Computed values

CrTiSi3C5 in P3m1, +1% biaxial strain in the (0001) plane, other dimensions held | r2SCAN+rVV10 | largest spin moment on one atom 1.831 μB | energy relative to the unstrained cell 3.491 meV/atom | mean in-plane stress, positive in tension 4.954 GPa
VSc<sub>3</sub>N<sub>4</sub> in Cmmm | DFT-HSE06 | largest spin moment on one atom 1.619 μB
WMnBaO<sub>6</sub> in P312, +2% uniaxial strain along [11-20] | HSEsol | largest spin moment on one atom 2.954 μB
Cr<sub>2</sub>Sr<sub>3</sub>O<sub>6</sub> in I4/mmm | DFT-HSE06 | largest spin moment on one atom 2.471 μB
MnNaSb in P4/nmm | PBEsol+SOC | largest spin moment on one atom 4.018 μB | largest orbital moment on one atom, in size 0.039 μB; vs lab value: ordered moment 4.08 μB (PbFCl type, for Mn, extrapolated to 0 K)
CoSr<sub>2</sub>BaSi<sub>2</sub>O<sub>8</sub> in P-3m1 | CAM-B3LYP | largest spin moment on one atom 2.728 μB | Poisson's ratio (Hill average) 0.265 | longitudinal speed of sound in a polycrystal 6.321 km/s | transverse speed of sound in a polycrystal 3.572 km/s | elastic Debye temperature 499.2 K
Cs2NiPdCoS4 in C2/m | PBEsol+SOC | largest spin moment on one atom 0.955 μB | largest orbital moment on one atom, in size 0.163 μB
ULi<sub>3</sub>O<sub>4</sub> in I4/mmm, +2% uniaxial strain along [100] | DFT-HSE06 | largest spin moment on one atom 1.076 μB